Calculations on orthorhombic BeICl [Pbam] with r²SCAN+rVV10 yield a magnetic moment of 0.00 μB/atom.
Calculations on monoclinic KNa2LuF6 [P21] with r2SCAN meta-GGA yield a formation energy of -3.53 eV/atom.
With r2SCAN meta-GGA, we obtain for Ca2PtCd [Fm-3m] a share of sunlight that a flat surface absorbs of 32 %, a plasmonic quality −ε1/ε2 at 633 nm of 0.58, a reflectance at 633 nm of 53 %, a transmittance of daylight through a film 10 nm thick of 51 %, a contrast of the reflectance between polarisations at 633 nm of 0 points and a ratio of the second-greatest to the greatest of the three principal plasma energies of 1.
Calculations on KAs4O6Cl [P6/mmm] with r²SCAN+rVV10 yield a static dielectric constant of 11.7.
Calculations on trigonal KCeIO6 [P312] with HSE06 hybrid DFT yield a calculated least direct gap of 3.84 eV.
With a learned potential, harmonic, on a structure that the potential relaxed and DFT didn't, we obtain for orthorhombic BaPbBr2Cl2 [Pmc21] a lowest optical phonon at Γ (negative if imaginary) by a learned potential of -22 cm⁻¹, a highest phonon at Γ without the LO shift by a learned potential of 204 cm⁻¹, a lowest phonon among the waves that double the cell (negative if imaginary) by a learned potential of -19 cm⁻¹, a most imaginary phonon (negative, or 0 if there is none) by a learned potential of -22 cm⁻¹ and a top of the phonon spectrum by a learned potential of 226 cm⁻¹.
Calculations on LaCuSb2 [P4/nmm] (wavelength: 633, thickness: 10) with DFT (PBEsol) yield a least plasma energy over polarisations of 1.79 eV, a reflectance at 633 nm of 50 %, a plasmonic quality −ε1/ε2 at 633 nm of 0.00, a lightness L* of 76, a redness a* of 2 and a yellowness b* of -3.
Calculations on Ga2SeS [P63mc] (carriers: holes) with a thermal average over PBEsol's bands (fitted to HSE06's, with spin-orbit coupling) yield a holes' conductivity mass on HSE06's bands of 0.467 mₑ.